[PBE0-D3(BJ)] gaseous WCl5(NEt2): permanent electric dipole moment = 5.97 D, highest occupied molecular orbital eigenvalue, ε_HOMO = -7.93 eV, theoretical E_LUMO − E_HOMO = 3.45 eV, zero-point vibrational energy = 385.5 kJ mol⁻¹, standard molar entropy S°_m(298 K) = 540 J/(mol K), harmonic wavenumber of the most intense infrared absorption = 357 cm^-1
[HSE06 + transition-state theory with r2SCAN prefactors] interstitial H in amorphous In-Ga-Zn-O with an In:Ga:Zn atomic ratio of 2:1:1, mean over samples (remark: a learned potential made the glass; the activation energy is too high, to judge by measurements): Arrhenius activation energy of the defect diffusivity (q = +1, 100–400 °C) = 1.28 eV